| Formula | Symmetry | System | Theory | Net magnetic moment [μB per atom] | observed |
|---|---|---|---|---|---|
| VAg$_5$ | P2/m | at a pressure of 3 GPa | PBEsol | 0.0 | - |
| Ti$_2$IrCo | R-3m | - | vdW-DF | 0.0 | - |
| GdMnRuGe$_2$ | I-4m2 | - | PBEsol | 0.9 | - |
| VP$_2$S$_6$ | R3 | - | SOGGA11 | 0.1 | - |
| PtNO2F6 | Cmmm | -1.6% uniaxial strain along [010] | LDA | 0.1 | - |
| Ru$_4$IrCo | P3m1 | under uniaxial strain of -0.8% in the [11-20] direction | LDA | 0.2 | - |
| Ti$_4$MoCu$_3$ | P4/mmm | - | LDA | 0.2 | - |
| SrFeSn$_2$Ge | I4mm | - | PBEsol | 0.1 | - |
| Cu$_3$Rh$_2$PtNi$_2$ | Cm | - | PBEsol | 0.2 | - |
| Mn$_3$S$_2$Te | P6$_3$mc | at the lattice parameters of Mg$_3$S$_2$Te | GAM | 2.5 | - |
| Hf$_4$Cr$_2$IrRh | P4/mmm | - | r2SCAN | 0.3 | - |
| MnTiCl$_6$ | R-3 | - | SCAN | 0.6 | - |
| nickel (Ni) | Pm-3n | - | PBEsol+SOC | 0.6 | Ni (Fm-3m): saturation moment per atom 0.606 μB (extrapolated to 0 K) |
| Fe$_6$PtPd | C2/m | P4/mmm ordering | optPBE-vdW | 2.0 | - |
| MnTcF$_6$ | Fm-3m | FM ordering | r2SCAN | 0.2 | - |
| ordered Mo$_{0.5}$W$_{0.5}$IrCo$_2$ | Amm2 | - | r2SCAN | 0.5 | - |